Calculated properties

IGZO [P2/m, No. 10], oxygen-tungsten pair (O_i–W_In), Ga and Zn ordered in rows, charge +3, on the In site with 6 O at 2.17 to 2.23 Å and the O site with 1 Ga at 1.94 Å and 3 In at 2.21 to 2.23 Å, atom: In with 7 O at 2.13 to 2.63 Å, 3.4 Å from the defect by PBEsol ΔSCF on r²SCAN geometries (remark: such values missed their lab check, which had only other elements) -> indium 3d core-electron binding energy minus its value at the same site in the defect-free lattice 1.04 eV, In 3d core-level binding energy shift relative to the average over In sites in the perfect crystal 1.02 eV
silicon-I, zinc-boron pair (Zn_Si–B_Si), charge 0, spin 1/2, about Cs symmetry, nucleus: B with 3 Si at 2.04 Å, part of the defect, 4.29 Å from the atom with the most spin by PBEsol on HSE06 geometries (remark: the ground state is unsure; probably depends on the cell's size) -> ¹¹B Fermi contact term A_iso 0.46 MHz, b(¹¹B) (A∥ = a + 2b) -0.62 MHz, boron-11 quadrupole coupling constant (QCC) 3.10 MHz, integrated spin magnetization in the atom's Voronoi volume 0.013 electrons